r²SCAN predicts that the manganese tungsten selenide Mn$_{2}$WSe$_{4}$ (P1) (at 300 K) has a frequency at 50% cumulative lattice thermal conductivity of 29 1/cm and a frequency at 90% cumulative lattice thermal conductivity of 57 1/cm.
r2SCAN + spin-orbit coupling gives hole carriers in copper scandium sulfide CuSc$_{5}$S$_{8}$ (F-43m) (remark: The undoped crystal's own electrons and holes change the coefficient by 10 μV/K or more up to 10¹⁸ per cm³ at 900 K, and the second set's often at heavier doping and lower temperature too. Those values hang on the gap, and on giving electrons and holes the same relaxation time. r2SCAN usually makes a gap too narrow. HSE06 gives these bands a gap of 2.09 eV) a S (300 K, doping 1e+18 cm⁻³) of 705 μV K⁻¹, a S (300 K, doping 1e+19 cm⁻³) of 508 μV K⁻¹, a S (300 K, doping 1e+20 cm⁻³) of 314 μV K⁻¹ and a S (300 K, doping 1e+21 cm⁻³) of 136 μV K⁻¹.
r²SCAN predicts that the yttrium zinc oxide Y$_{2}$ZnO$_{4}$ (C2/m) (at 300 K) has a median mean free path (MFP) of heat-conducting phonons of 3.9 nm, a median heat-carrier speed of 2.9 km/s and a median relaxation time of heat-carrying phonons of 1.3 ps.
HSE06 + spin-orbit coupling gives ordered Cd$_{0.8}$Zn$_{0.2}$O (I4) a conductivity-to-relaxation-time ratio (undoped, a direction, 600 K) of 0.00049 ×10¹⁸ per Ω m s, a conductivity-to-relaxation-time ratio (undoped, a direction, 900 K) of 0.027 ×10¹⁸ per Ω m s, an undoped electrical conductivity over relaxation time along the c axis at 600 K of 0.00049 ×10¹⁸ per Ω m s and an undoped electrical conductivity over relaxation time along the c axis at 900 K of 0.028 ×10¹⁸ per Ω m s.
HSE gives hole carriers in rhombohedral erbium oxyfluoride a S (300 K, doping 1e+18 cm⁻³) of 722 μV K⁻¹, a S (300 K, doping 1e+19 cm⁻³) of 524 μV K⁻¹, a S (300 K, doping 1e+20 cm⁻³) of 325 μV K⁻¹ and a S (300 K, doping 1e+21 cm⁻³) of 130 μV K⁻¹.
r2SCAN+rVV10 gives the silver aluminum tin selenide AgAlSnSe$_{4}$ (I-4) a formation energy relative to the convex hull of 14 meV atom⁻¹, an E$_{coh}$ per atom of 3.61 eV/atom, a crystal density of 5.06 g/cc and an E$_{form}$ (SOC) of -0.580 eV/atom.
r2SCAN+rVV10 and r2SCAN predicts that Ba2YGaTe5 (Cmc21) has an average electronic dielectric constant of 7.57.
r²SCAN gives Sm$_{2}$O$_{2}$(CN$_{2}$) (P-3m1) a strongest IR peak position of 2117 1/cm, a maximum IR mode intensity of 3961 km/mol, a total intensity of the IR-active modes of 7885 km/mol and a highest polar LO phonon frequency of 2214 1/cm.